Calculated properties

Sr2AuCu (100) (space group P21/m, no. 11), 11.5 Å thick / PET-OMat-S (machine-learned potential) / surface formation energy 0.44 J/m^2
Fe2Co3Ni2 (11-20) (space group R3m, no. 160), 3.7 Å thick / GGA-PBEsol / surface formation energy 2.76 J/m^2
ScRuNiSi2 (space group I-4m2), (100) surface, 9.6 Å film / HSE12s (remark: doubtful: it includes the strain energy of another functional's geometry) / surface formation energy 2.28 J/m^2
cubic rubidium hexaiodopalladate (111), 12.8 Å thick / MACE-MPA-0 (machine-learned potential) / surface formation energy 0.03 J/m^2
Fe3AlGe (space group R-3m), (10-11) surface, 4.2 Å film / GGA-PBEsol / surface formation energy 2.10 J/m^2
Rh4Co (110) (space group I4/m, no. 87), 12.5 Å thick / GGA-PBEsol / surface formation energy 3.01 J/m^2
BaScAs (101) (space group P4/nmm, no. 129), 15.9 Å thick / HISS (remark: doubtful: it includes the strain energy of another functional's geometry) / surface formation energy 0.87 J/m^2
V7Pt (100) (space group I4/mmm, no. 139), 10.5 Å thick / MEAM (force field) / surface formation energy 2.71 J/m^2
ZrTi2Fe3 (110) (space group P4/mmm, no. 123), 8.4 Å thick / r2SCAN meta-GGA (remark: doubtful) / surface formation energy 1.95 J/m^2
HfTiSe4 (110) (space group Imma, no. 74), 7.7 Å thick / MACE-MPA-0 (machine-learned potential) / surface formation energy 0.27 J/m^2
SrAu2SiSe4 (space group I222), (100) surface, 9.8 Å film / HSE06 hybrid DFT / surface formation energy 0.38 J/m^2
Co3Al4 (10-11) (space group R-3m, no. 166), 6.8 Å thick / HSE06 hybrid DFT (remark: doubtful: it includes the strain energy of another functional's geometry) / surface formation energy 1.48 J/m^2